[SOGGA] Cd5MgSe4Te2 in P3m1: GH = 13.72 GPa, E_VRH = 37.56 GPa, elastic stiffness c11 = 67.54 GPa, elastic stiffness c12 = 40.79 GPa, elastic stiffness c13 = 35.30 GPa